Computed values

Within r2SCAN on HSE06 geometries, La on Hf's site next to W on Hf's site in monoclinic HfO2 (P21/c) (charge -1, spin 1, about C1 symmetry, nucleus: Hf with 7 O at 2.05 to 2.26 Å, 3.4 Å from the atom with the most spin) (remark: hardly checked against measurements for such a metal; the isotropic part lacks core polarization) is found to have an isotropic ¹⁷⁷Hf hyperfine coupling a of 6.74 MHz and an axial ¹⁷⁷Hf hyperfine coupling b (A∥ = a + 2b) of -0.21 MHz.